When the (010) surface of SrSbO2Cl (P21/m) (8.3 Å film) is calculated with HSE, the surface formation energy is 0.38 J m⁻². When the (1 0 0) surface plane of Cu2SnS3 (dicopper tin trisulfide) (Cmc21, No. 36) (11.4 Å film) is calculated with PBEsol+U (remark: doubtful: it includes the strain energy of another functional's geometry), the surface formation energy is 0.29 J m⁻². When the (100) surface of V7Ru (I4/mmm) (4.2 Å film) is calculated with HSE (remark: doubtful: it includes the strain energy of another functional's geometry), the surface formation energy is 2.99 J m⁻². When the (0001) Mg2PdAl surface (P63/mmc, No. 194) (12.9 Å film) is calculated with mBEEF (remark: doubtful: it includes the strain energy of another functional's geometry), the surface formation energy is 0.87 J m⁻². When the (0001) Sc4Pd2Ag surface (R-3m, No. 166) (14.8 Å film) is calculated with r²SCAN+rVV10, the surface formation energy is 1.23 J m⁻². When the (010) surface of Sr6SeTe5 (C2/m) (6.9 Å film) is calculated with GGA-PBEsol, the surface formation energy is 0.66 J m⁻². When the (1 0 0) Zr2TiGeO8 surface (Cmmm, No. 65) (9.9 Å film) is calculated with r²SCAN, the surface formation energy is 1.11 J m⁻². We ran GGA-PBEsol on the (1 0 0) CdHgZnS3 surface (P21, No. 4) (6.0 Å film) and found that its surface formation energy is 0.36 J m⁻². When the (0 1 0) YRhGa surface (Pnma, No. 62) (8.5 Å film) is calculated with GGA-PBEsol, the surface formation energy is 1.55 J m⁻². We ran r²SCAN+SOC on the (10-10) CaAu2AgZn2 surface (P-3m1, No. 164) (7.7 Å film) (remark: doubtful: it includes the strain energy of another functional's geometry) and found that its surface formation energy is 1.17 J m⁻². We ran HSEsol on the (0 0 1) Sr2IrN2 surface (I4/mmm, No. 139) (18.6 Å film) (remark: doubtful: it includes the strain energy of another functional's geometry) and found that its surface formation energy is 0.80 J m⁻². When the (001) surface of BaPdGe (P213) (6.7 Å film) is calculated with r²SCAN, the surface formation energy is 0.88 J m⁻². When the (1 1 0) Fe3Co3Pt2Ni2 surface (P4mm, No. 99) (7.9 Å film) is calculated with HSE (remark: doubtful: it includes the strain energy of another functional's geometry), the surface formation energy is 2.23 J m⁻². When the (110) surface of TiVCoAl (F-43m) (4.2 Å film) is calculated with r²SCAN, the surface formation energy is 2.23 J m⁻². We ran HSE on the (1 0 0) MgYAl4 surface (Immm, No. 71) (8.9 Å film) (remark: doubtful: it includes the strain energy of another functional's geometry) and found that its surface formation energy is 1.15 J m⁻². We ran r²SCAN on the (11-20) Ga3BN3P surface (P3m1, No. 156) (4.8 Å film) and found that its surface formation energy is 1.61 J m⁻². When the (1 1 0) BaAs2Te2Se6 surface (P-1, No. 2) (13.0 Å film) is calculated with PET-OMat-S (machine-learned potential), the surface formation energy is 0.10 J m⁻². We ran PET-MAD-S 1.6 (machine-learned potential) on the (1 1 0) TaW2Mo4 surface (I4mm, No. 107) (6.7 Å film) and found that its surface formation energy is 3.13 J m⁻². When the (0 0 1) CaRhSn2 surface (Cmcm, No. 63) (3.7 Å film) is calculated with DFT-LDA (remark: doubtful: it includes the strain energy of another functional's geometry), the surface formation energy is 1.33 J m⁻². We ran EAM (force field) on the (1 1 0) TaAu2Cu surface (P4mm, No. 99) (8.1 Å film) and found that its surface formation energy is 1.38 J m⁻². We ran r²SCAN+SOC on the (1 1 0) surface plane of ThSb (thorium monoantimonide) (Pm-3m, No. 221) (8.1 Å film) (remark: doubtful: it includes the strain energy of another functional's geometry) and found that its surface formation energy is 0.78 J m⁻². When the (1 0 0) Mg2LaZn4 surface (I4/mmm, No. 139) (3.5 Å film) is calculated with SevenNet-l3i5 (machine-learned potential), the surface formation energy is 0.76 J m⁻². We ran HSE on the (10-11) surface plane of KBS2 (potassium metathioborate) (R-3c, No. 167) (10.7 Å film) and found that its surface formation energy is 0.15 J m⁻². When the (1 1 0) Ir2ZnAl surface (Fm-3m, No. 225) (6.3 Å film) is calculated with HSE (remark: doubtful: it includes the strain energy of another functional's geometry), the surface formation energy is 2.37 J m⁻².